Calculated properties

transition-state theory on optB88-vdW//r²SCAN+rVV10 run on a-SiO2 (4.1 OH/nm²), reaction [CHO2]* + MoO2Cl2 → Cl* + [CHO2]MoO2Cl at a full inhibitor layer of HCOOH (bound by HCOOH + OH* → CHO2* + H2O; 4.1 per nm²), 1.45 nm² supercell, gas pressure 10 Pa (remark: not checked against measurements; an unconfirmed saddle; one patch of a glass that a learned potential made; the slab has a lower form; with estimated vibrations) finished: activation energy for reaction out of the adsorbed state from the Arrhenius equation at 400 °C = 1.84 eV, log10[k(400 °C)/s⁻¹] for the adsorbed precursor state reacting = -1.4, lg(k_rev/s⁻¹), T = 400 °C = 4.3, lg of the reactive collision probability at the surface at 400 °C = -11.6